Simulation summary

r2SCAN-D4//ωB97X-D3(BJ) run on gas-phase dissociation MoCp → Mo + Cp (remark: not checked against measurements) finished: bond dissociation energy (BDE) at 0 K = 2.09 eV
CCSD(T)//ωB97X-D3(BJ) run on splitting of a free IrOBr3 molecule into neutral IrBr3 and O fragments (remark: not checked against measurements; some of this molecule's thresholds have a large triples correction) finished: bond dissociation energy (BDE) at 0 K = 4.11 eV
r2SCAN-D4//ωB97X-D3(BJ) run on dissociation of gaseous FeF(CO)3 into FeF(CO)2 and CO (remark: not checked against measurements; a ground state's spin is unsure) finished: bond dissociation energy (BDE) at 0 K = 1.11 eV
B2GP-PLYP-D3(BJ)//ωB97X-D3(BJ) run on gas-phase dissociation ZnMe(GeH3) → ZnMe + GeH3 (remark: not checked against measurements) finished: bond dissociation energy (BDE) at 0 K = 2.91 eV
CCSD(T)//ωB97X-D3(BJ) run on dissociation of gaseous SiCl2(C2H4) into SiCl2 and C2H4 (remark: not checked against measurements) finished: bond dissociation energy (BDE) at 0 K = 0.93 eV
B2GP-PLYP-D3(BJ)//ωB97X-D3(BJ) run on splitting of a free SeOBr molecule into neutral SeBr and O fragments (remark: not checked against measurements) finished: bond dissociation energy (BDE) at 0 K = 3.78 eV
r2SCAN-D4//ωB97X-D3(BJ) run on gas-phase dissociation VEtCl3 → VEtCl2 + Cl (remark: not checked against measurements) finished: bond dissociation energy (BDE) at 0 K = 3.68 eV
r2SCAN-D4//ωB97X-D3(BJ) run on Mo–C2H4 bond cleavage in gas-phase Mo(C2H4) (remark: not checked against measurements) finished: bond dissociation energy (BDE) at 0 K = 0.88 eV
B2GP-PLYP-D3(BJ)//ωB97X-D3(BJ) run on gas-phase dissociation VMe → V + CH3 (remark: not checked against measurements; a ground state's spin is unsure) finished: bond dissociation energy (BDE) at 0 K = 2.09 eV
CCSD(T)//ωB97X-D3(BJ) run on gas-phase dissociation As(vinyl) → As + C2H3 (remark: not checked against measurements) finished: bond dissociation energy (BDE) at 0 K = 2.73 eV
B2GP-PLYP-D3(BJ)//ωB97X-D3(BJ) run on gas-phase dissociation Ga(OMe) → Ga + OCH3 (remark: not checked against measurements) finished: bond dissociation energy (BDE) at 0 K = 4.15 eV
ωB97M-V//ωB97X-D3(BJ) run on splitting of a free Rh(O)H2 molecule into neutral RhH2 and O fragments (remark: not checked against measurements) finished: bond dissociation energy (BDE) at 0 K = 3.20 eV